When Al0.75Sc0.25N in the NaCl (B1) structure containing 12.5% indium on the metal sites (relaxed lattice parameters and positions (zero stress), one Al30Sc12In6N48 SQS, no configurational averaging) is calculated with r2SCAN (remark: not checked against measurements), the unit-cell dimension a is 4.264 Å.

We ran r²SCAN+rVV10 on the reaction Si-CH3 + H2O → Si-OH + CH4 of one molecule with one Si-CH3 bond in Si27C18O45H54 model of organosilicate glass (SiCOH) with a methyl-to-silicon ratio of 2:3 (for one 1.84 Å Si–C bond selected for low product energy, attacked Si coordinated by 3 O and 1 C, leaving C by 3 H and 1 Si, at 107°, 112° and 113° to the breaking bond) (remark: this method missed its lab check on reaction energies; the glass is a bond-switching model) and found that its E(reacted glass) + E(gas-phase by-product) − E(pristine glass) − E(gas-phase reactant) is -1.35 eV.

We ran ωB97M-V//ωB97X-D3(BJ) on the gas-phase ion-pair formation e⁻ + WF6(NMe3) → WF6⁻ + NMe3⁺ + e⁻ (remark: not checked against measurements) and found that its thermodynamic energy threshold E_thr at 0 K is 5.02 eV.

When the nearest metal to an H on metal at an O vacancy holding one H (charge -1; with two electrons trapped on metals) in a-In–Ga–Zn–O with cation ratio In:Ga:Zn = 1:4:1 is calculated with HSE06 ΔSCF on r²SCAN geometries (remark: not checked against measurements; a learned potential made the glass; without the cell's charged background, about 0.2 eV higher per unit of positive charge; some sites may ionize in a larger cell; some sites include a lasting rearrangement of the glass; most sites are probably less stable than at charge +1), the Ga 2p BE shift vs. the defect-free film's Ga mean (average of 6 Ga sites) is -0.23 eV, the lowest shift in Ga 2p core-electron binding energy (ΔCEBE) among 6 gallium sites, measured from the gallium mean in the defect-free film is -0.54 eV, the highest Ga 2p core-level shift among 6 Ga sites, relative to the mean Ga 2p binding energy of the defect-free film is 0.35 eV, the Ga 2p core-level binding energy shift relative to the Ga average in the defect-free film, averaged over the 3 sites bonded to 3 O and 1 H is -0.23 eV and the Ga 2p core-level binding energy shift relative to the Ga average in the defect-free film, averaged over the 3 sites bonded to 4 O and 1 H is -0.24 eV.

We ran HSE06 ΔSCF on r²SCAN+rVV10 geometries on a surface Al atom (bonded to 5 O, and to F of the adsorbate; 3.5 Å below the adsorbate-free surface's top heavy atom) beside reacted XeF2 (split into Xe (with no bond to the surface) and 2 × F (on Al)) on a-Al2O3 with OH coverage of 7.2 nm⁻² (areal coverage of 0.90 per square nanometer) (remark: its lab check passed, but had no case like this; one small patch, and a learned potential made the glass; the surface is metastable, as it has a lower form; other products may be lower) and found that its EB(Al 2p3/2) − EB(substrate Al 2p3/2) is -0.06 eV.

When an O atom (bonded to 1 In, 2 Ga and 1 Zn; to 2 Ga and 1 Zn without the defect; 2.78 Å from the defect) at interstitial H (charge -1; as a hydroxyl; nearest metals Ga at 2.4 Å, Zn at 2.6 Å, In at 2.7 Å, Ga at 2.8 Å and In at 2.9 Å) in amorphous In-Ga-Zn oxide (In:Ga:Zn = 3:2:1) is calculated with LAK on r²SCAN geometries (remark: such values missed their lab check; a learned potential made the glass; it may ionize in a larger cell; metals trap two of the electrons, and in HSE06 such forms are almost never as stable as charge +1; the sign means little, as η is near 1), the NQCC C_Q for ¹⁷O is 2.75 MHz.

We ran B2GP-PLYP-D3(BJ)//ωB97X-D3(BJ) on the dissociative (e,2e) reaction of gas-phase PdOCl leading to neutral PdO and the Cl⁺ ion (remark: not checked against measurements) and found that its thermodynamic energy threshold E_thr at 0 K is 15.97 eV.

When a freestanding ZrO2 membrane with (111) faces and 5 cation layers, derived from the polar oIII polymorph (Pca2_1) (polarization along c, 2 OH⁻ adsorbed on the positive surface and 2 H⁺ on the negative surface per 46 Å² cell) is calculated with one-shot HSE06 on r²SCAN+rVV10 orbitals and geometries (remark: not checked against measurements), the energy of the parent bulk crystal relative to the bulk monoclinic (P21/c) phase is 62.4 meV per cation.

When a C atom (in C2H5; bonded to 3 H and C, and to Ru of the surface) of reacted ZnEt2 (split into C2H5Zn (on Ru) and C2H5 (on Ru)) on clean RuAl(110) (areal coverage of 1.00 per square nanometer) is calculated with PBEsol ΔSCF on r²SCAN+rVV10 geometries (remark: not checked against measurements; other products may be lower), the binding-energy shift of the C 1s XPS peak, vacuum-referenced by adding the adsorbate-free surface's work function, relative to C attached to 3 H and one C in gas-phase ZnEt2 is -0.48 eV.

When the gas-phase dissociative ionization e⁻ + ZrCl2(NMe2)2 → ZrCl2(NMe2) + NMe2⁺ + 2 e⁻ is calculated with ωB97M-V//ωB97X-D3(BJ) (remark: not checked against measurements; a ground state's spin is unsure; the ion is taken intact, though it has a lower isomer), the thermodynamic energy threshold E_thr at 0 K is 12.60 eV.

We ran HISS on interstitial O near the a-Al2O3/a-InGa3Zn2O8 interface (1.2 Å into the amorphous Al2O3 from interface 2, bonded to 1 Ga + 1 O + 1 Zn at charge +2, bonded to 2 Al + 1 Zn at charge -2, Fermi level at the VBM of amorphous InGa3Zn2O8, against O2 molecules) (remark: one site in one model; not checked against measurements) and found that its defect formation energy in charge state -1 is 3.70 eV.

When gaseous InH2Br⁻ (doublet, anion of: bromodihydridoindium) is calculated with ωB97X-D3(BJ), the center–ligand internuclear distance R(In–H) is 1.778 Å, the In–Br separation is 2.637 Å, the Br–In–H angle is 104 deg and the angle H-In-H is 114 deg.

When single Mn atom on freestanding GaS monolayer with one S vacancy in the top S layer is calculated with r²SCAN+rVV10 (remark: not checked against measurements; a trap on the path costs more to leave; from below, a trap on the path costs more to leave; leaving the opening costs more), the Eb(top→bottom) through the sheet, referenced to the landing site is 1.95 eV and the through-sheet diffusion barrier from below, starting at the landing site is 0.87 eV.

When Mg on Si's site next to a vacancy of O in alpha-quartz SiO2 [P3221] (charge +1, spin 1/2, about C1 symmetry, nucleus: O with 1 Si at 1.67 Å and 1 Mg at 1.96 Å, with the most spin) is calculated with PBEsol on HSE06 geometries (remark: HSE06, which gave the structure, may spread the hole too far), the isotropic ¹⁷O hyperfine constant A_iso is -18.5 MHz, the anisotropic ¹⁷O hyperfine coupling constant b (A∥ = a + 2b) is -81.9 MHz, the ¹⁷O nuclear quadrupole coupling e²Qq/h is -7.97 MHz and the spin density integrated over the atom's Voronoi cell is 0.557 electrons.

When orthorhombic Pca2_1 ZrO2 with Y and Ti on 6.25% and 3.12% of the cation sites and compensating V_O on 1.56% of the O sites (stress-free, one SQS (Zr29Y2TiO63), homogeneous switching, polar layers become spacers and spacers become polar) is calculated with LDA (remark: the same calculation in r2SCAN+rVV10 missed its lab check; real films switch at far lower fields), the intrinsic coercive field from the maximum slope of the switching path, forward is 9.4 MV/cm and the backward intrinsic coercive field (maximum-slope estimate from the switching path) is 8.8 MV/cm.

When P_Ir at the Σ5 (310)[001] STGB of CsCl-type IrAl (solute on the Ir site 1.6 Å away from the interface plane, boundary area of 0.85 nm² per solute atom) is calculated with r2SCAN (remark: not checked against measurements), the ΔE_seg from a substitutional site in bulk IrAl (negative = attractive) is -1.08 eV.

We ran LAK on r²SCAN geometries on an O atom (bonded to 2 In, 1 Ga and 1 Zn; 3.05 Å from the defect) at interstitial H (charge +1; as a hydroxyl; nearest metals Zn at 2.4 Å, In at 2.6 Å, In at 2.7 Å, Zn at 2.9 Å and Zn at 3.0 Å) in amorphous InGaZnO4 (cooled at 3 K/ps) (remark: such values missed their lab check; a learned potential made the glass) and found that its NQCC C_Q for ¹⁷O is 1.81 MHz.

We ran DD-PBE0 on HSE06 geometries on a Zn-for-Si substitution (Zn_Si) in 4H-silicon carbide (4H polytype, charge -1, spin 1/2, on the hexagonal site of Si, about Cs symmetry, nucleus: Zn with 4 C at 2.00 to 2.17 Å, part of the defect, 2.17 Å from the atom with the most spin) and found that its ⁶⁷Zn quadrupolar coupling constant CQ is 44.2 MHz and its spin density integrated over the atom's Voronoi cell is 0.077 electrons.

We ran one-shot HSE06 on r²SCAN+rVV10 orbitals and geometries on a freestanding (011)-oriented monoclinic HfO2 (P21/c) thin film with a thickness of 8 cation layers (exchange of one O for 2 Cl on both faces, 1 per face per 37 Å² cell) (remark: not checked against measurements; the k-mesh can miss a band edge) and found that its depth of the bulk conduction band minimum below the mean vacuum level of the two faces is 3.76 eV.

We ran ωB97M-V//ωB97X-D3(BJ) on the unimolecular decomposition AsHCl2⁻ → H + AsCl2⁻ in vacuum (remark: not checked against measurements; a ground state's spin is unsure) and found that its dissociation energy (T = 0 K) is 2.69 eV.

When the elementary step CH3NH2* → CH2NH2* + H* at the Co/Si-terminated (110) surface of CoSi2 is calculated with harmonic transition-state theory on r²SCAN+rVV10//rev-vdW-DF2 (remark: the same calculation in rev-vdW-DF2 missed its lab check on barriers), the log10 of the forward rate coefficient in s⁻¹ at 200 °C is 1.9, the log10 of the forward rate coefficient in s⁻¹ at 300 °C is 3.6, the log10 of the forward rate coefficient in s⁻¹ at 400 °C is 4.9, the log10 of the reverse rate constant in s⁻¹ at 300 °C, per site at unit coverages is 3.1 and the log10 of the fraction of gas-phase collisions with the surface that lead to reaction at 300 °C is -2.2.

When the reaction Ru(EtCp)(C7H8)* + H2 → RuH(C7H8)* + EtCpH on Cu2O(100) with 5.6 bridging OH per nm² (a model of copper's native oxide), carrying the product of Ru(EtCp)2 → C14H17Ru* + H* (by C-H scission, and then H2O leaves to the gas, taking the surface's OH with it) (1.43 nm² periodic slab, gas held at 10 Pa) is calculated with transition-state theory on HSE06-D3(BJ)//r²SCAN+rVV10 (remark: not checked against measurements; the precursor's own reaction is doubtful; the reference surface relaxed to a lower form; the surface rearranged as it relaxed), the Arrhenius parameter Ea for the rate constant from the adsorbed state at 250 °C is 1.90 eV, the log10 k_fwd (k_fwd in s⁻¹, adsorbed reactant) at 250 °C is -7.2, the log kb (base 10, backward reaction, s⁻¹) at 250 °C is 12.5, the activation energy from the local Arrhenius slope for gaseous product desorption at 250 °C is 1.04 eV, the common logarithm of k_des in s⁻¹ for the volatile product at 250 °C is 8.6 and the log10 of the reaction probability per impingement at T = 250 °C is -23.9.

We ran DD-PBE0 on HSE06 geometries on a Zn-for-Si substitution (Zn_Si) in disilicon dinitride oxide [Cmc2_1, no. 36] (charge -1, spin 1/2, about C1 symmetry, nucleus: Si with 1 O at 1.62 Å and 3 N at 1.71 to 1.73 Å, 1.73 Å from the atom with the most spin, the lower in isotropic coupling's size of 2 such) and found that its spin density integrated over the atom's Voronoi cell is 0.005 electrons.

When the reaction Si-CH3 + H2O → Si-OH + CH4 of one molecule with one Si-CH3 bond in hydrogenated amorphous silicon carbonitride (SiCN:H) with 39% H (modelled as Si36N22C28H54) (at one 1.86 Å bond picked as typical, with the attacked Si bonded to 2 N and 2 C, and the leaving C to 3 H and 1 Si at angles of 110°, 110° and 113° to the bond) is calculated with PBE0-D3(BJ) on r²SCAN+rVV10 geometries (remark: the same calculation in r2SCAN+rVV10 missed its lab check on reaction energies; the glass is a bond-switching model), the E(reacted glass) + E(gas-phase by-product) − E(pristine glass) − E(gas-phase reactant) is -1.07 eV.

We ran transition-state theory on HSE06-D3(BJ)//r²SCAN+rVV10 on the reaction SiH2Cl2(g) → SiH2Cl* + Cl* (dissociative adsorption) at neighbouring atoms of two dimers in one row (bare Ge and bare Ge) on H-terminated Si(001)-(2×1) except at the reaction site (periodic surface cell, 2.36 nm²) (remark: r2SCAN+rVV10 missed its lab check on barriers; a barrierless path may exist) and found that its log10 r (r in s⁻¹ per free site), from the gas phase at 1 Torr and 400 °C is 3.8, its log10 r (r in s⁻¹ per free site), from the gas phase at 1 Torr and 600 °C is 3.3, its log10 r (r in s⁻¹ per free site), from the gas phase at 1 Torr and 800 °C is 3.0, its log10 r (r in s⁻¹ per free site), from the gas phase at 1 Torr and 1000 °C is 2.9, its log10 of the surface reaction rate constant in s⁻¹, starting from the adsorbed state, at 400 °C is 10.6 and its log10 of the surface reaction rate constant in s⁻¹, starting from the adsorbed state, at 600 °C is 10.9.

When gaseous Si(CH2Ph)F3 (name: (benzyl)trifluorosilane) is calculated with r²SCAN-D4//ωB97X-D3(BJ) (remark: this method's mean absolute error is over its lab check's limit; the ion is at best metastable), the adiabatic electron affinity EA_ad is -0.39 eV.

We ran r2SCAN on H at the Σ5 symmetric tilt grain boundary with [001] tilt axis and (210) GB plane in bcc Mo (0.89 nm² per solute atom) (remark: this method missed its lab check) and found that its segregation energy from interstitial solution in bulk molybdenum to the energetically most favourable site (negative if bound) is -0.89 eV.

We ran HSE06 on r²SCAN+rVV10 geometries on Hf0.5Zr0.5O2 in space group Pca2₁ (No. 29) ((001) film, -2% biaxial strain, Hf16Zr16O64 SQS cell, homogeneous polarization switching via Pbcm with O crossing the cation planes) and found that its calculated electronic band gap (at the transition state) is 5.59 eV.

When the reaction Si-H + HF → Si-F + H2 of one molecule with one Si-H bond in a-SiCN:H with 21 at.% H (modeled as Si46N32C26H28) (at one 1.47 Å bond picked for a low transition state, with the attacked Si bonded to 1 H, 2 N and 1 C, and the leaving H to 1 Si, with the molecule beside it, before it reacts) is calculated with r²SCAN+rVV10 (remark: the glass is a bond-switching model), the leaving-group distance d(Si–H_lg) at the attacked Si is 1.48 Å, the interatomic distance from the attacked Si center to the F of the reacting molecule is 3.18 Å, the internuclear distance r from the transferred H to the F of the attacking molecule is 0.97 Å and the d(H_leaving–H_transferred) is 1.31 Å.

We ran HSE06-D3//r²SCAN+rVV10 on GaCl3(ads) on freestanding ML-MoS2 (undissociated, 0.72 molecules/nm²) (remark: not checked against measurements; counts from the monomer, though the vapour can be largely dimers) and found that its adsorption energy, defined as E(adsorbate/surface) − E(surface) − E(free adsorbate) is -0.96 eV.

We ran DD-RSH-CAM on a Bi-for-Hf substitution (Bi_Hf) in HZO [P-1, no. 2] (atomically ordered alloy) (remark: this method missed its lab check) and found that its highest stable charge q is 1 e and its lowest value of q among the stable charge states is -1 e.

When zinc-blende-type AlN alloyed with Dy at a cation fraction of 16.7% (relaxed lattice parameters and positions (zero stress), one Al40Dy8N48 SQS, no configurational averaging) is calculated with LDA (remark: not checked against measurements), the unit-cell dimension a is 4.479 Å.